Calculated properties

Co2FeSi (space group Fm-3m, cubic), (331) face / DFT-r2SCAN / surface energy 2.60 J/m2
Heusler Co2VAl, (111) face / DFT-r2SCAN / surface energy 3.08 J/m2